DFT results

At the MACE-MPA-0 (machine-learned potential) level, MgNb3O8 [Cm, #8] shows a polycrystalline shear modulus in the Voigt-Reuss-Hill approximation of 45.44 GPa, a VRH Young's modulus of 123.0 GPa and an isotropic Poisson ratio (VRH) of 0.353.
According to SevenNet-l3i5 (machine-learned potential), a neutral native La interstitial (La_i) in CaLa2Te3 [P-3m1, #164] (24-atom cell, chemical potentials of the pure elements) has an E_f of 2.6 eV.
At the DFT-r2SCAN level, SrCa2O3 [P-3m1, #164] shows a length of lattice vector a of 3.484 angstrom, a c lattice constant of 8.555 angstrom, a ρ of 3.985 g/cc, a ⟨d_NN⟩ of 2.450 angstrom and an average distance d_avg from Sr to the 6 nearest atoms of 2.533 angstrom.
According to r²SCAN+SOC, a (1 1 0)-oriented chalcopyrite zinc tin nitride surface [I-42d, #122] (10.0 Å thick) has a conduction band minimum below the vacuum level of 4.9 eV.
According to DFT-PBEsol, substitutional Sc on the Sr site (Sc_Sr) in perovskite strontium ferrate(IV) (substitution level 1/7) has a near-Fermi-level density of states (DOS, window half-width ≈ 0.4 eV) of 0.291 states/eV per atom, a spin polarization ratio near the Fermi energy of -41.51 %, a net spin magnetization integrated over the cell of 22.72 Bohr magnetons and a largest local spin magnetic moment μ_spin of 2.630 Bohr magnetons.
According to DFT-HSE06, a (0 1 0)-oriented Sc2HfNiCu2Al3 surface [Amm2, #38] (6.0 Å thick) has a near-Fermi-level density of states (DOS, window half-width ≈ 0.2 eV) of 0.725 states/eV per atom.
At the DFT-PBEsol level, the (100) surface of TiVO4 [Pmma] (7.6 Å film) (remark: doubtful: the result may have an error that comes from the set-up or the analysis) shows a largest local spin magnetic moment μ_spin of 0.862 Bohr magnetons.
According to DFT (LDA), a (10-10)-oriented Sc3NiAl3Si2 surface [P-62m, #189] (5.7 Å thick) (remark: doubtful: it includes the strain energy of another functional's geometry) has a surface energy γ of 1.7 J/m^2.
According to DFT-HSE06, the (100) surface of CsAc2F7 [Cmmm] (11.6 Å film) has an E_vac − E_VBM of 8.8 eV.
At the DFT-PBEsol level, In5NP3As [R3m] shows a calculated energy band gap of 0.0 eV.
At the r²SCAN+D3(BJ) level, a sheet of CaI2 [R-3m] (2 layers) shows a conduction band minimum below the vacuum level of 2.8 eV.
According to DFT-HSE06, MoPt6Pd [P4/mmm, #123] has a near-Fermi-level density of states (DOS, window half-width ≈ 0.4 eV) of 0.703 states/eV per atom.
At the PET-OMAD-S (machine-learned potential) level, Cs3Rb2AuBi2 [R-3m, #166] shows a C44 of 2.85 GPa, an isotropic Poisson ratio (VRH) of 0.309, a longitudinal wave speed c_L in a polycrystal of 1.896 km/s, a polycrystalline shear wave velocity of 0.997 km/s and an elastic Debye temperature θ_D of 94.64 K.
According to PBEsol+DMFT, Cu6NbO8 [Fm-3m, #225] has a largest local d moment surviving at long times in the paramagnet of 0.844 Bohr magnetons and a highest instantaneous on-site magnetic moment of the d electrons of 0.945 Bohr magnetons.
At the HISS level, a (11-20)-oriented YNi4ZnSn2 surface [R-3m, #166] (10.5 Å thick) shows a work function Φ of 4.4 eV.
According to PBEsol+U, substitutional Ni on the B site (Ni_B) in copper(I) tetracyanoborate [P-43m, #215] (substitution level 1/4) has a net spin magnetization integrated over the cell of 0.999 Bohr magnetons and a largest local spin magnetic moment μ_spin of 0.199 Bohr magnetons.